{"compound": "monoclinic Ge7Si4C", "space_group": "Cm", "system": "neutral Si-site vacancy (site 3 of 4), 36-atom supercell, elemental reference states", "method": "r2SCAN meta-GGA", "formation energy [eV]": 2.2}
{"compound": "tetragonal ordered Zr0.5Ti0.5CuSi2", "space_group": "P4mm", "system": "neutral Cu antisite on the Zr site, 32-atom supercell, elemental reference states", "method": "BLYP", "remark": "doubtful: it includes the strain energy of another functional's geometry", "formation energy [eV]": 3.1}
{"compound": "Mo12PtAg2Al", "space_group": "P2/m", "system": "neutral Mo-on-Ag antisite (site 1 of 2), 32-atom cell, from the pure elements", "method": "DFT (PBEsol)", "formation energy [eV]": -1.1}
{"compound": "tetragonal Ru2RhPt", "space_group": "P4mm", "system": "neutral Pt antisite on the Rh site, 32-atom supercell, elemental reference states", "method": "r2SCAN meta-GGA", "formation energy [eV]": -0.1}
{"compound": "rhombohedral Sc4RhZnGa2", "space_group": "R-3m", "system": "neutral Ga-site vacancy, 32-atom supercell, elemental reference states", "method": "DFT-LDA", "remark": "doubtful: it includes the strain energy of another functional's geometry", "formation energy [eV]": 2.3}
{"compound": "tetragonal YGe2TaO8", "space_group": "I-4", "system": "neutral O-site vacancy (site 1 of 2), 24-atom supercell, elemental reference states", "method": "LAK", "remark": "doubtful: it includes the strain energy of another functional's geometry", "formation energy [eV]": 4.1}
{"compound": "monoclinic calcium tungsten oxide", "space_group": "C2/c", "system": "neutral W self-interstitial, 24-atom supercell, elemental reference states", "method": "r2SCAN meta-GGA", "remark": "doubtful", "formation energy [eV]": 4.4}
{"compound": "cubic Sc4Os7Ge6", "space_group": "Im-3m", "system": "neutral Os-site vacancy (6-fold site), 34-atom supercell, elemental reference states", "method": "BEEF-vdW", "remark": "doubtful: it includes the strain energy of another functional's geometry", "formation energy [eV]": 1.8}
{"compound": "rhombohedral In3Se2S2", "space_group": "R3m", "system": "neutral In self-interstitial, 28-atom supercell, elemental reference states", "method": "HSE06 hybrid DFT", "remark": "doubtful: it includes the strain energy of another functional's geometry", "formation energy [eV]": -0.3}
{"compound": "tetragonal La4Cu4O4SSe3", "space_group": "P4mm", "system": "neutral Cu-site vacancy, 32-atom supercell, elemental reference states", "method": "DFT (PBEsol)", "formation energy [eV]": 0.2}
{"compound": "Ta3MoZn8", "space_group": "P3m1", "system": "neutral Zn vacancy (site 4 of 4), 36-atom cell, from the pure elements", "method": "DFT (PBEsol)", "formation energy [eV]": 1.9}
{"compound": "tetragonal Y2HfN3", "space_group": "I4/mmm", "system": "neutral N-site vacancy (next to 4 Hf and 2 Y), 30-atom supercell, elemental reference states", "method": "HSE06 hybrid DFT", "remark": "doubtful: it includes the strain energy of another functional's geometry", "formation energy [eV]": 3.6}
{"compound": "monoclinic La4Sb3O4", "space_group": "C2", "system": "neutral O-site vacancy (site 2 of 3), 33-atom supercell, elemental reference states", "method": "DFT (PBEsol)", "formation energy [eV]": 5.7}
{"compound": "Hf2VS4Te2", "system": "neutral S-site vacancy (next to 1 Hf and 2 V) in a sheet, 27-atom supercell, elemental reference states", "method": "vdW-DF2", "remark": "doubtful: it includes the strain energy of another functional's geometry", "formation energy [eV]": 2.0}
{"compound": "PdSnSe3", "space_group": "C2/m", "system": "neutral Pd vacancy, 30-atom cell, from the pure elements", "method": "DFT-LDA", "remark": "doubtful: it includes the strain energy of another functional's geometry", "formation energy [eV]": 2.2}
{"compound": "In5Ga3As8", "space_group": "Pm", "system": "neutral As vacancy (site 5 of 8), 32-atom cell, from the pure elements", "method": "r2SCAN meta-GGA", "formation energy [eV]": 2.8}
{"compound": "In2PSb", "space_group": "P3m1", "system": "neutral In vacancy (site 5 of 6), 36-atom cell, from the pure elements", "method": "DFT (PBEsol)", "formation energy [eV]": 1.3}
{"compound": "Nb11W", "space_group": "Immm", "system": "neutral Nb vacancy (site 5 of 5), 36-atom cell, Nb-rich", "method": "PET-OMat-S (machine-learned potential)", "formation energy [eV]": 3.0}
{"compound": "hexagonal Y2AuCuSi2", "space_group": "P-6m2", "system": "neutral Si-site vacancy (next to 3 Au), 24-atom supercell, elemental reference states", "method": "TM", "remark": "doubtful: it includes the strain energy of another functional's geometry", "formation energy [eV]": 2.3}
{"compound": "rhombohedral KBiSTe", "space_group": "R3m", "system": "neutral Bi antisite on the S site, 28-atom supercell, elemental reference states", "method": "DFT-LDA", "remark": "doubtful: it includes the strain energy of another functional's geometry", "formation energy [eV]": 2.4}
{"compound": "monoclinic InGaAlP3", "space_group": "P2_1", "system": "neutral P antisite on the Ga site, 24-atom supercell, elemental reference states", "method": "HSE06 hybrid DFT", "remark": "doubtful: it includes the strain energy of another functional's geometry", "formation energy [eV]": 3.0}
{"compound": "cubic Ta2NbRu", "space_group": "Fm-3m", "system": "neutral Ta-site vacancy, 32-atom supercell, elemental reference states", "method": "HSE06 hybrid DFT", "remark": "doubtful: it includes the strain energy of another functional's geometry", "formation energy [eV]": 4.3}
{"compound": "InGa5AlSb7", "space_group": "Cm", "system": "neutral Al interstitial, 28-atom cell, from the pure elements", "method": "r2SCAN+D4", "remark": "doubtful", "formation energy [eV]": 2.5}
{"compound": "tetragonal Cs2MoCl4I2", "space_group": "I4/mmm", "system": "neutral Cl-site vacancy, 36-atom supercell, elemental reference states", "method": "r2SCAN meta-GGA", "formation energy [eV]": 1.7}
{"compound": "trigonal In4Ga2Te3Se3", "space_group": "P3m1", "system": "neutral Se-site vacancy (site 3 of 3), 36-atom supercell, elemental reference states", "method": "PBEsol+D3(BJ)", "remark": "doubtful: it includes the strain energy of another functional's geometry", "formation energy [eV]": 2.7}
{"compound": "orthorhombic LaNiO3", "space_group": "Imma", "system": "neutral O-site vacancy (5-fold site), 40-atom supercell, elemental reference states", "method": "r2SCAN meta-GGA", "formation energy [eV]": 2.5}
{"compound": "hexagonal TiTaMo2Co12", "space_group": "P-6m2", "system": "neutral Ti antisite on the Mo site, 48-atom supercell, elemental reference states", "method": "OFR2", "remark": "doubtful: it includes the strain energy of another functional's geometry", "formation energy [eV]": -0.8}
{"compound": "trigonal CrHfCN", "space_group": "P3m1", "system": "neutral Hf antisite on the Cr site (site 1 of 3), 48-atom supercell, elemental reference states", "method": "r2SCAN meta-GGA", "remark": "doubtful", "formation energy [eV]": -2.2}
{"compound": "cubic LiCa2TcH6", "space_group": "Fm-3m", "system": "neutral Tc antisite on the Li site, 40-atom supercell, elemental reference states", "method": "SevenNet-l3i5+D3(BJ) (machine-learned potential)", "formation energy [eV]": 3.1}
{"compound": "triclinic Ge10Si5C", "space_group": "P1", "system": "neutral Ge-site vacancy (site 10 of 10), 32-atom supercell, elemental reference states", "method": "SOGGA", "remark": "doubtful: it includes the strain energy of another functional's geometry", "formation energy [eV]": 2.3}
{"compound": "tetragonal MgTi2Pd9", "space_group": "P4/mmm", "system": "neutral Pd-site vacancy (site 1 of 4), 48-atom supercell, elemental reference states", "method": "DFT (PBEsol)", "formation energy [eV]": 1.7}
{"compound": "triclinic ordered In0.5Ga0.5As0.5Sb0.5", "space_group": "P1", "system": "neutral As antisite on the Ga site (next to 3 As and 1 Sb), 32-atom supercell, elemental reference states", "method": "r2SCAN meta-GGA", "formation energy [eV]": 1.7}